InSnF7 (space group P21/c) by r2SCAN => average atomic basin volume of indium from Bader analysis 10.4 Å^3, average atomic basin volume of tin from Bader analysis 9.2 Å^3, average atomic basin volume of fluorine from Bader analysis 14.0 Å^3
KNaAuP (space group P21/m) by r2SCAN+rVV10 => average atomic basin volume of potassium from Bader analysis 20.5 Å^3, average atomic basin volume of sodium from Bader analysis 10.9 Å^3, average atomic basin volume of gold from Bader analysis 29.7 Å^3, average atomic basin volume of phosphorus from Bader analysis 35.7 Å^3
Ca7Ba5 (space group Pmm2, no. 25) by r2SCAN => average atomic basin volume of barium from Bader analysis 50.1 Å^3, average atomic basin volume of calcium from Bader analysis 53.7 Å^3
Cs2Mn(SeO4)2·6H2O (space group P2_1/c, no. 14) by r2SCAN+U => average atomic basin volume of cesium from Bader analysis 37.2 Å^3, average atomic basin volume of manganese from Bader analysis 10.3 Å^3, average atomic basin volume of hydrogen from Bader analysis 1.8 Å^3, average atomic basin volume of selenium from Bader analysis 8.7 Å^3, average atomic basin volume of oxygen from Bader analysis 18.7 Å^3
PdK2S2 (space group Immm, no. 71) by r2SCAN => average atomic basin volume of potassium from Bader analysis 20.6 Å^3, average atomic basin volume of palladium from Bader analysis 21.4 Å^3, average atomic basin volume of sulfur from Bader analysis 29.1 Å^3
AuPd6Mn (space group P4/mmm, no. 123) by r2SCAN => average atomic basin volume of manganese from Bader analysis 10.7 Å^3, average atomic basin volume of palladium from Bader analysis 15.6 Å^3, average atomic basin volume of gold from Bader analysis 17.3 Å^3
Sr2Zn3O5 (space group Immm) by r2SCAN => average atomic basin volume of strontium from Bader analysis 15.8 Å^3, average atomic basin volume of zinc from Bader analysis 10.4 Å^3, average atomic basin volume of oxygen from Bader analysis 13.2 Å^3
C10H10FeN4O10 (space group P-1, no. 2) by r2SCAN+rVV10 => average atomic basin volume of iron from Bader analysis 10.1 Å^3, average atomic basin volume of carbon from Bader analysis 7.0 Å^3, average atomic basin volume of oxygen from Bader analysis 16.7 Å^3, average atomic basin volume of nitrogen from Bader analysis 13.4 Å^3, average atomic basin volume of hydrogen from Bader analysis 2.5 Å^3